According to optPBE-vdW, a (001) surface slab of CeSbTe (slab thickness of about 9 Å) has a magnetic moment of 0.26 Bohr magnetons per atom. According to rVV10, MnGeSe4 (space group P2/m) has a magnetic moment of 0.44 Bohr magnetons per atom. According to DFT (PBEsol), Ba2NiB2O6 (space group C2/m) has a magnetic moment of 0.18 Bohr magnetons per atom. According to r2SCAN meta-GGA, Mg2MnSe3 (space group Imm2) (remark: not the ground state) has a magnetic moment of 0.83 Bohr magnetons per atom. At the optPBE-vdW level, a (110)-oriented TiMnCoGe surface (space group F-43m) (slab thickness = 6.1 Å) shows a magnetic moment of 0.44 Bohr magnetons per atom. At the HSE06 hybrid DFT level, a (11-20) film of CsReCl6 (about 14 Å thick (on the ordered crystal's own axes), with I for the outermost Cl) shows a magnetic moment of 0.25 Bohr magnetons per atom. According to HISS, SmOF (space group Pnma) has a magnetic moment of 1.67 Bohr magnetons per atom. According to r2SCAN meta-GGA, a (001)-oriented MnGa12 surface (space group Im-3) (slab thickness = 3.7 Å) has a magnetic moment of 0.32 Bohr magnetons per atom. At the HSE06 hybrid DFT level, a (11-20)-oriented Co4Pd surface (space group R-3m) (slab thickness = 6.3 Å) (remark: doubtful: the cells may be in different spin or electronic states, so their differences needn't come from the stated change) shows a magnetic moment of 1.66 Bohr magnetons per atom. At the HSE06 hybrid DFT level, a (010)-oriented Y2CrMnO6 surface (space group P2_1/c) (slab thickness = 8.5 Å) (remark: not the ground state) shows a magnetic moment of 0.70 Bohr magnetons per atom. According to DFT-LDA, a (100)-oriented FeCoPd2 surface (space group I4/mmm) (slab thickness = 3.7 Å) has a magnetic moment of 1.43 Bohr magnetons per atom. At the HSE06 hybrid DFT level, the (11-20) surface of Fe5Pt (space group R-3m) (7.7 Å film) (remark: not the ground state) shows a magnetic moment of 2.67 Bohr magnetons per atom. At the BEEF-vdW level, a (110)-oriented Cs4CrTe4 surface (space group I-42m) (slab thickness = 10.6 Å) shows a magnetic moment of 0.22 Bohr magnetons per atom. At the HISS level, a (100)-oriented Cu2MnSiS4 surface (space group I-42m) (slab thickness = 13.2 Å) shows a magnetic moment of 0.62 Bohr magnetons per atom. According to mBEEF, a (11-20)-oriented MgInVCl6 surface (space group P312) (slab thickness = 12.6 Å) has a magnetic moment of 0.22 Bohr magnetons per atom. According to HSE06 hybrid DFT, a (100)-oriented Rb2RuCl5Br surface (space group I4mm) (slab thickness = 3.5 Å) has a magnetic moment of 0.22 Bohr magnetons per atom.